When a Ta_Si center in 4H-SiC (4H polytype, charge 0, spin 1/2, on the quasi-cubic site of Si, about C1 symmetry, nucleus: Si with 4 C at 1.85 to 1.89 Å, 3.18 Å from the atom with the most spin, mean of 2 alike) is calculated with DFT-HSE06 (remark: not fully relaxed), the net spin on the atom (in its Voronoi cell) is 0.013 electrons, the net s spin on the atom (in its PAW sphere) is 0.003 electrons, the net p spin on the atom (in its PAW sphere) is 0.004 electrons and the net d spin on the atom (in its PAW sphere) is 0.001 electrons.